Computed values

Q: What does GGA-PBE give for B₄MgSc (Immm)?
A: The alloy formation enthalpy from the P6/mmm parent compounds MgB₂ and ScB₂ is 5.871 meV atom⁻¹, the ν_H is 0.146, the longitudinal sound speed in the polycrystalline material is 10.98 km/s, the aggregate shear-wave velocity V_S is 7.069 km/s and the elastic Debye temperature θ_D is 1077 K.